Computed values

We ran DFT (r2SCAN) on La2Rh2Si (space group C2/c) and found that its permittivity at 633 nm (ε1) is 2.4 and its permittivity at 633 nm (ε2) is 21.